Computed values

Within rev-vdW-DF2, Cu2NbVO6 [No. 146] (under uniaxial strain of -3% in the [0001] direction) (remark: doubtful) is found to have a hole mass (harmonic mean over directions) of 2.791 m_e. Within r²SCAN, CoNi2Al8 [No. 2] (using the CoNi2Sn8 cell parameters) is found to have a density of states within about 0.4 eV of the Fermi level of 0.558 states/eV per atom, a shear modulus (Hill average) of 17.23 GPa, a Young's modulus (Hill average) of 40.34 GPa, a Poisson's ratio (Hill average) of 0.170, a longitudinal speed of sound in a polycrystal of 3.990 km/s and a transverse speed of sound in a polycrystal of 2.515 km/s. BeO2 [Pa-3] was studied in HSE, where its volume equals 6.5 Å³ per atom. NiCu4Ag2In2 [No. 12] was studied in GGA-PBEsol, where its formation energy equals 0.03 eV per atom. SrIr2P2 [No. 139] (under uniaxial strain of -3% in the [110] direction) was studied in SG4, where its volume equals 17.9 Å³ per atom. Within GGA-PBEsol, Ti2MnIr2CoAl2 [No. 115] is found to have an elastic Debye temperature of 475.8 K. BaPb2Te3 [No. 164] ((0001) biaxial strain, ε = +1%) was studied in HSE, where its onset of strong absorption (10 per μm) equals 2.369 eV, its reflectance at 589 nm equals 37.87 %, its refractive index at 589 nm equals 4.197, its extinction coefficient at 589 nm equals 0.097, its refractive index at 193 nm equals 0.898 and its extinction coefficient at 193 nm equals 1.365. low-temperature monoclinic BaBiO3 [No. 14] was studied in rSCAN, where its theoretical band gap equals 0.20 eV. Within r2SCAN50, Al2SSeTe [No. 1] (P1-type order, 52% pairs of dissimilar atoms) is found to have a theoretical band gap of 4.86 eV. Co3AlCu3 [No. 44] was studied in PET-OMat-S (machine-learned potential), where its volume equals 11.7 Å³ per atom. Within HSE, Hg8S6TeSe [No. 6] is found to have a theoretical band gap of 0.24 eV. FeTi2Ga2 [P4/mbm] was studied in GGA-PBEsol, where its density of states within about 0.2 eV of the Fermi level equals 0.620 states/eV per atom, its spin polarisation near the Fermi level equals -0.22 % and its largest spin moment on one atom equals 1.592 μB.